Computed values

C₈H₁₆Cl₆O₅Re₂ (space group #2); r2SCAN+rVV10; mean Bader atomic volume of rhenium: 11.0 Å^3; mean Bader atomic volume of hydrogen: 6.4 Å^3; mean Bader atomic volume of carbon: 8.1 Å^3; mean Bader atomic volume of oxygen: 13.6 Å^3; mean Bader atomic volume of chlorine: 29.8 Å^3
Rh2AuGa (space group P4/mmm); DFT-r2SCAN; mean Bader atomic volume of rhodium: 15.4 Å^3; mean Bader atomic volume of gold: 17.6 Å^3; mean Bader atomic volume of gallium: 10.2 Å^3
ZrRhZn2 (space group Pmmn); DFT-r2SCAN; mean Bader atomic volume of zirconium: 13.6 Å^3; mean Bader atomic volume of rhodium: 20.0 Å^3; mean Bader atomic volume of zinc: 14.5 Å^3
GaPdRhSc (space group #119); DFT-r2SCAN; mean Bader atomic volume of scandium: 9.6 Å^3; mean Bader atomic volume of rhodium: 19.3 Å^3; mean Bader atomic volume of palladium: 18.5 Å^3; mean Bader atomic volume of gallium: 13.8 Å^3
CuBiCaSe₃ (space group #11); r2SCAN+rVV10; mean Bader atomic volume of calcium: 14.3 Å^3; mean Bader atomic volume of bismuth: 22.5 Å^3; mean Bader atomic volume of copper: 13.8 Å^3; mean Bader atomic volume of selenium: 32.4 Å^3
Ta₂Eu₂O₇Cl₂ (space group #12); DFT-r2SCAN; mean Bader atomic volume of europium: 14.9 Å^3; mean Bader atomic volume of tantalum: 9.3 Å^3; mean Bader atomic volume of oxygen: 12.9 Å^3; mean Bader atomic volume of chlorine: 24.8 Å^3
Al₇InSr₂ (space group #115); DFT-r2SCAN; mean Bader atomic volume of strontium: 20.1 Å^3; mean Bader atomic volume of indium: 30.2 Å^3; mean Bader atomic volume of aluminum: 22.9 Å^3
BiZnPd₆ (space group #123); DFT-r2SCAN; mean Bader atomic volume of palladium: 16.2 Å^3; mean Bader atomic volume of zinc: 11.5 Å^3; mean Bader atomic volume of bismuth: 18.2 Å^3